At the r2SCAN level, Bi₄ThAc₃ [Cmmm, orthorhombic] shows a λ × mean-squared phonon energy of 19 meV² and a logarithmic average phonon frequency ω_log in r2SCAN of 9.5 meV. At the r2SCAN level, Mg₁₆La₂Li [R3m, rhombohedral] shows a λ × mean-squared phonon energy of 127 meV² and a logarithmic average phonon frequency ω_log in r2SCAN of 15.0 meV.